| crystal | symmetry | case | theory | theoretical band gap [eV] |
|---|---|---|---|---|
| rhombohedral ordered Ge₀.₅Si₂.₅N₄ | R-3m, #166 | at p = 6 GPa | DFT (PBEsol) | 2.43 |
| tetragonal Ti₂CS₂ | I4/mmm, #139 | - | DFT (PBE) | 0.00 |
| ScTaO4 | P-4m2 | on the lattice of YTaO4 | HSE06 hybrid DFT | 4.08 |
| tetragonal NaBiHf₂O₆ | I-42m, #121 | - | r2SCAN meta-GGA | 2.82 |